DFT results

Crystal & Symmetry & System & Theory & Result \\
\hline
Cs2RbLaF6 & Fm-3m & - & PBE & density 3.90 g/cm³; energy above competing phases 22 meV/atom; cohesive energy 4.60 eV/atom \\
CeMg4As4 & C2/m & - & PBE & magnetic moment 0.0 μB per atom \\
Fe7O12 & P-1 & - & r2SCAN+U & largest atomic moment 3.88 μB; magnetisation 0.23 T; lead of parallel spins over the best other order -132.6 meV per magnetic atom \\
Li2MgBi & Fm-3m & - & r2SCAN & volume 21 Å³ per atom \\
SrAgTeF & P4/nmm & gap: G0W0, wavelength: 450, thickness: 500 & an independent-particle absorption spectrum (r2SCAN, shifted to G0W0's gap) & computed height of the onset of absorption above the band gap 0.03 eV; refractive index at 450 nm 2.75; birefringence at 450 nm 0.126 \\
ZrV2H2 & I-4 & - & PBE & density 5.90 g/cm³; energy above competing phases 63 meV/atom; cohesive energy 4.58 eV/atom; states at Fermi level 0.38 per eV per atom \\
AgAuS & Fddd & - & r2SCAN+rVV10 & volume 20 Å³ per atom \\
BaP6Te & P2_1/m & - & r2SCAN & density 3.06 g/cm³; energy above competing phases 154 meV/atom; cohesive energy 3.45 eV/atom \\